Simulation summary

ferrite (elemental iron)
functional: r2SCAN+rVV10
elastic shear modulus: 69 GPa
Young's modulus E: 184 GPa
measured: shear modulus = 82 GPa (α bcc), Young's modulus = 197 GPa (298 K)

rhombohedral Fe-Ga compound FeGa (R-3m)
functional: r2SCAN meta-GGA
elastic shear modulus: 53 GPa
Young's modulus E: 140 GPa

CaSb2Te4 (R-3m)
functional: r2SCAN meta-GGA
elastic shear modulus: 15 GPa
Young's modulus E: 37 GPa

orthorhombic barium palladium germanide BaPd₅Ge₃ (Cmcm)
functional: r2SCAN meta-GGA
elastic shear modulus: 38 GPa
Young's modulus E: 103 GPa

Bi2Sn2Te5 (P-3m1)
functional: r2SCAN+rVV10
elastic shear modulus: 22 GPa
Young's modulus E: 55 GPa

Fe2NiB (I-4)
functional: r2SCAN meta-GGA
elastic shear modulus: 96 GPa
Young's modulus E: 251 GPa

tetragonal yttrium copper germanide YCu₂Ge₂ (I4/mmm)
functional: r2SCAN+rVV10
elastic shear modulus: 63 GPa
Young's modulus E: 160 GPa

trigonal calcium beryllium phosphide CaBe₂P₂ (P-3m1)
functional: r2SCAN meta-GGA
elastic shear modulus: 66 GPa
Young's modulus E: 156 GPa

tetragonal MnPt (platinum manganese) (P4/mmm)
functional: r2SCAN meta-GGA
elastic shear modulus: 95 GPa
Young's modulus E: 242 GPa

monoclinic Ag₂CdGeTe₃Se (Cm)
functional: r2SCAN+rVV10
elastic shear modulus: 13 GPa
Young's modulus E: 36 GPa

cubic barium tantalum oxide BaTaO₃ (Pm-3m)
functional: r2SCAN meta-GGA
elastic shear modulus: 100 GPa
Young's modulus E: 256 GPa

orthorhombic holmium molybdenum nitride HoMoN₂ (Pnma)
functional: r2SCAN meta-GGA
elastic shear modulus: 155 GPa
Young's modulus E: 383 GPa

monoclinic Ga₂TeSe₂ (Cc)
functional: r2SCAN meta-GGA
elastic shear modulus: 22 GPa
Young's modulus E: 55 GPa

orthorhombic magnesium cadmium zinc selenide Mg₂CdZn₂Se₅ (Imm2)
functional: r2SCAN meta-GGA
elastic shear modulus: 21 GPa
Young's modulus E: 56 GPa

monoclinic KMg₂Al₃Si₂O₁₀F₂ (C2)
functional: r2SCAN meta-GGA
elastic shear modulus: 38 GPa
Young's modulus E: 95 GPa

tetragonal potassium cobalt vanadium oxide K₂CoV₂O₇ (P-42₁m)
functional: r2SCAN+U
elastic shear modulus: 19 GPa
Young's modulus E: 49 GPa

Ca4Cu2O7 (P21/c)
functional: r2SCAN+U
elastic shear modulus: 60 GPa
Young's modulus E: 153 GPa

orthorhombic palladium lead telluride Pd₃Pb₂Te (Cmcm)
functional: r2SCAN meta-GGA
elastic shear modulus: 24 GPa
Young's modulus E: 65 GPa

tetragonal Nb-V compound Nb₈V (I4/mmm)
functional: r2SCAN meta-GGA
elastic shear modulus: 31 GPa
Young's modulus E: 88 GPa

gurimite (barium orthovanadate)
functional: r2SCAN meta-GGA
elastic shear modulus: 35 GPa
Young's modulus E: 92 GPa

Pt3Pb2Te2 (R-3m)
functional: r2SCAN meta-GGA
elastic shear modulus: 9 GPa
Young's modulus E: 25 GPa

monoclinic Mg₂GaSbN₄ (Pc)
functional: r2SCAN meta-GGA
elastic shear modulus: 75 GPa
Young's modulus E: 192 GPa

tetragonal zinc zirconium nitride ZnZr₈N₄ (I4/m)
functional: r2SCAN meta-GGA
elastic shear modulus: 70 GPa
Young's modulus E: 182 GPa

orthorhombic CdSeO₄ (cadmium selenate) (Pmn2₁)
functional: r2SCAN+rVV10
elastic shear modulus: 26 GPa
Young's modulus E: 69 GPa